First-principles data

## gas-phase dissociation Ni(MeCp)H → Ni(MeCp) + H
PBE0-D3(BJ)//ωB97X-D3(BJ) results
remark: not checked against measurements
bond cleavage energy at 0 K: 2.88 eV

## wurtzite Al0.83Sc0.17N with Gd on 16.7% of the cation sites, stress-free, one quasi-random Al32Sc8Gd8N48 cell, lowest unconstrained path found for polarization reversal in 48 formula units
r2SCAN meta-GGA results
remark: not checked against measurements
energy barrier for polarization reversal: 41.0 meV per formula unit

## SrSnO₃ with the perovskite structure, (111) film at -2% biaxial strain, space group P21/c, pseudocubic axes a ≤ b ≤ c
DFT (PBEsol) results
remark: the same calculation in r2SCAN+rVV10 missed its lab check; r2SCAN+rVV10 missed a lab check of how strain shifts anatase's soft mode
soft phonon frequency for polarization along a: 146 cm-1
soft phonon frequency for polarization along b: 228 cm-1
soft-mode frequency along the c axis: 228 cm-1
relative weight of the soft mode in the phonon part of the permittivity (E ∥ a): 0.20
fraction of the b-axis ionic permittivity due to the soft mode: 0.15
c-axis soft-mode contribution normalized to the c-axis ionic dielectric constant: 0.15

## clean TiN(100), tetrakis(dimethylamido)molybdenum adsorbed on a full inhibitor layer of butanethiol (bound by BuSH → C4H9S* + ½ H2; 5.6 per nm²), 1.78 nm² cell, gas at 10 Pa
transition-state theory on rev-vdW-DF2//r2SCAN+rVV10 results
remark: not checked against measurements; the reference layer relaxed to a lower form; with estimated vibrations
log10(equilibrium coverage) of the molecularly adsorbed species at 250 °C, as a fraction of sites and with reactions neglected: -10.2

## EtCp adlayer on Al/Ni-terminated NiAl(110), 0.94 nm² cell
rev-vdW-DF2 results
Φ(θ = 1.1 nm⁻²): 3.99 eV
average Bader charge per adsorbate at a coverage of 1.1 nm⁻²: -0.91 e
Φ(θ = 2.1 nm⁻²): 3.63 eV
average Bader charge per adsorbate at a coverage of 2.1 nm⁻²: -0.80 e
Φ(θ = 3.2 nm⁻²): 3.60 eV
average Bader charge per adsorbate at a coverage of 3.2 nm⁻²: -0.74 e

## 2L MoS₂ (3R, AbA/BcB), at +2% biaxial strain, sites lettered from the bottom, anions in capitals
rev-vdW-DF2 with spin-orbit coupling results
remark: not checked against measurements
energy separation of the two uppermost valence bands at the K point: 75 meV
difference in mean electrostatic potential at the atomic sites (upper layer minus lower): -67.9 mV

## perovskite SrTiO3 with 1 Ba for Sr in 4 formula units, (001) film at 0% biaxial strain, space group Pm, pseudocubic axes a ≤ b, single domain at 0 K and fixed strain
DFT (PBEsol) results
remark: the same calculation in r2SCAN+rVV10 missed its lab check; for one orientation of the dopants; seems to include a switch that may be irreversible; the cell is polar, so this may be a frozen ferroelectric's response; r2SCAN+rVV10 missed a lab check of how strain shifts anatase's soft mode; omits the quantum motion that keeps real SrTiO3 non-polar
P_ind normal to the film (E = 1 MV/cm, softer sense): 37.49 μC/cm2
out-of-plane energy storage density at 1 MV/cm (softer polarity): 3.77 J/cm³

## rupture of the Ge–H bond in GeH(GeH₃)₂-H (a cluster representing germanium) on reaction with OH⁻ in aqueous medium, 6 further explicit waters, etchant at 1 mol/L, direct path with no adduct
LC-ωPBE-D3(BJ)/SMD//B3LYP-D4 results
remark: this method missed its lab check; the change with temperature is unreliable; ωB97M-V's barriers for Ge and SiGe are far above those from measured etch rates
lg(k/s⁻¹) per bond from Eyring theory at 80 °C and c(etchant) = 1 mol/L: -6.7

## monoclinic P21/c phase of Hf₀.₅Zr₀.₅O₂ with 6.25 cat.% Ge and an uncompensated O-vacancy site fraction of 1.56%, stress-free, one quasi-random Hf15Zr15Ge2O63 cell
HSE06 on r2SCAN+rVV10 geometries results
remark: not checked against measurements
theoretical VBM–CBM gap (counting any defect levels): 3.65 eV

## gaseous dichlorobis(cyclopentadienyl)hafnium (HfCp2Cl2), C atom (bonded to H, 2 C and Hf; one of 10 alike), isolated molecule
RPBE ΔSCF on r2SCAN+rVV10 geometries results
remark: its lab check passed, but lacked some of these elements
C 1s ionization potential (IP, relative to vacuum, aligned to one experimental line): 290.43 eV
shift in C 1s core ionisation energy relative to carbon attached to 4 H in CH₄ gas: -0.41 eV

## amorphous In-Ga-Zn oxide (In:Ga:Zn = 10:1:1), Zn atom (bonded to 4 O; to 5 O without the defect; 2.09 Å from the defect) at an O vacancy (charge +2; the missing O was bonded to 3 In and 1 Zn; nearest metals Zn at 2.1 Å, In at 2.2 Å, In at 2.3 Å, In at 2.3 Å and Ga at 3.4 Å)
r2SCAN meta-GGA results
remark: such values missed their lab check; a learned potential made the glass
C_Q (e²qQ/h) of ⁶⁷Zn: 17.6 MHz
quadrupolar asymmetry parameter η_Q: 0.38

## antiparallel bilayer of boron phosphide on MoS2 in AbA Ac stacking, sites lettered from the bottom, anions in capitals, strained to a common lattice
optB86b-vdW results
remark: not checked against measurements; sensitive to the choice of valence shells
energy relative to AbA Ba stacking: 25.08 meV per unit cell
vdW gap d_vdW (atomic plane to atomic plane): 3.646 Å